First-principles data

r2SCAN+U gives Mg$_{2}$Ni$_{2}$Ta$_{2}$O$_{9}$ (P$\bar{3}$c1) a mass density of 6.97 g/cc and a formation energy with respect to competing phases of 20 meV per atom.
r2SCAN+rVV10 predicts that Mg$_{4}$ZnSe$_{5}$ (Cmc2$_{1}$) has a mass density of 3.66 g/cc, a formation energy with respect to competing phases of 19 meV per atom and an E$_{coh}$ per atom of 3.56 eV per atom.